{"compound": "Cu5Hg2Al", "space_group": "I4/mmm", "method": "DFT (PBEsol)", "lowest optical phonon at the zone centre (negative if imaginary) [cm⁻¹]": -46.90}
{"compound": "Pt6Se", "space_group": "R-3m", "method": "SevenNet-0 (machine-learned potential)", "lowest optical phonon at the zone centre (negative if imaginary) [cm⁻¹]": -114.0}
{"compound": "TaWNb2S8", "space_group": "P3m1", "method": "rVV10", "lowest optical phonon at the zone centre (negative if imaginary) [cm⁻¹]": 13.99}
{"compound": "HfPbSe3", "space_group": "Pm-3m", "method": "DFT (PBEsol)", "lowest optical phonon at the zone centre (negative if imaginary) [cm⁻¹]": -90.63}
{"compound": "In2AlP3", "space_group": "Imm2", "method": "PET-OMat-S+D3(BJ) (machine-learned potential)", "lowest optical phonon at the zone centre (negative if imaginary) [cm⁻¹]": 64.12}
{"compound": "Bi2CuAgO4", "space_group": "P-6m2", "method": "MACE-MPA-0 (machine-learned potential)", "lowest optical phonon at the zone centre (negative if imaginary) [cm⁻¹]": 21.22}
{"compound": "Cs3PoF", "space_group": "Pm-3m", "method": "PET-MAD-S 1.6 (machine-learned potential)", "lowest optical phonon at the zone centre (negative if imaginary) [cm⁻¹]": 32.69}
{"compound": "Co3Ti2Zr", "space_group": "P4/mmm", "method": "MACE-MPA-0 (machine-learned potential)", "lowest optical phonon at the zone centre (negative if imaginary) [cm⁻¹]": 70.72}
{"compound": "AgAuInNi", "space_group": "P3m1", "method": "DFT (PBEsol)", "lowest optical phonon at the zone centre (negative if imaginary) [cm⁻¹]": 53.95}
{"compound": "Ni2Ru3", "space_group": "Immm", "method": "SevenNet-l3i5 (machine-learned potential)", "lowest optical phonon at the zone centre (negative if imaginary) [cm⁻¹]": 73.50}
{"compound": "BaCd3O4", "space_group": "Cmmm", "method": "PET-OMat-S (machine-learned potential)", "lowest optical phonon at the zone centre (negative if imaginary) [cm⁻¹]": -47.82}
{"compound": "Ba2BiNbO6", "space_group": "I4/m", "method": "MACE-MPA-0+D3(BJ) (machine-learned potential)", "lowest optical phonon at the zone centre (negative if imaginary) [cm⁻¹]": -37.84}
{"compound": "Cu4NiS5", "space_group": "I-4", "method": "MACE-MPA-0 (machine-learned potential)", "lowest optical phonon at the zone centre (negative if imaginary) [cm⁻¹]": 82.55}
{"compound": "Co5NiSn6", "space_group": "Cmmm", "method": "PET-OMat-S (machine-learned potential)", "lowest optical phonon at the zone centre (negative if imaginary) [cm⁻¹]": -26.28}
{"compound": "IrRu3Zr2", "space_group": "R-3m", "method": "PET-OMat-S (machine-learned potential)", "lowest optical phonon at the zone centre (negative if imaginary) [cm⁻¹]": -27.16}
{"compound": "AlMg3N3", "space_group": "P6_3/mmc", "method": "DFT (PBEsol)", "lowest optical phonon at the zone centre (negative if imaginary) [cm⁻¹]": 18.23}
{"compound": "BaNaNbO6Sn", "space_group": "F-43m", "method": "MACE-MPA-0 (machine-learned potential)", "lowest optical phonon at the zone centre (negative if imaginary) [cm⁻¹]": -66.69}
{"compound": "CuNi2Sn4", "space_group": "R-3m", "method": "MACE-MPA-0 (machine-learned potential)", "lowest optical phonon at the zone centre (negative if imaginary) [cm⁻¹]": 66.52}
{"compound": "YAu4Cu2", "space_group": "I4/mmm", "method": "PET-OMAD-S (machine-learned potential)", "lowest optical phonon at the zone centre (negative if imaginary) [cm⁻¹]": 40.87}
{"compound": "As2HgSn", "space_group": "Cm", "method": "PET-MAD-S 1.6 (machine-learned potential)", "lowest optical phonon at the zone centre (negative if imaginary) [cm⁻¹]": 36.37}
{"compound": "Au3Co", "space_group": "I4/mmm", "method": "DFT (LDA)", "remark": "not the ground state", "lowest optical phonon at the zone centre (negative if imaginary) [cm⁻¹]": 95.30}
{"compound": "C4Si3Ta", "space_group": "Amm2", "method": "DFT (PBEsol)", "lowest optical phonon at the zone centre (negative if imaginary) [cm⁻¹]": 119.6}
{"compound": "GeHfNbTi", "space_group": "P4mm", "method": "hybrid DFT (HSE06)", "lowest optical phonon at the zone centre (negative if imaginary) [cm⁻¹]": 132.7}
{"compound": "CHfSiV", "space_group": "R3m", "method": "SevenNet-l3i5 (machine-learned potential)", "lowest optical phonon at the zone centre (negative if imaginary) [cm⁻¹]": 165.4}